DFT results

Calculations on iridium diphosphide in Fdd2 with HSE06 yield a calculated band gap of 1.10 eV. As measured, IrP2 (P21/c) has an optical gap of 1.1 eV (298 K).
With r2SCAN+rVV10, we obtain for BeKP3O9 in P2_12_12_1 a calculated band gap of 6.37 eV.
Calculations on Sr2CsAs in R-3m with optB86b-vdW yield a calculated band gap of 0.00 eV.
Calculations on GeSb4Se4 in P-3m1 with rev-vdW-DF2 yield a calculated band gap of 0.00 eV.
Calculations on yttrium heptatantalate in P-6c2 with HSE06 yield a calculated band gap of 4.83 eV.
Calculations on LiTiO2 in I41/amd with r²SCAN yield a calculated band gap of 0.00 eV.
Calculations on Ag3TaTe4 in P-43m with HSE06 yield a calculated band gap of 1.91 eV.
With HSE06, we obtain for Ir2W5B14 in Cmcm a calculated band gap of 0.00 eV.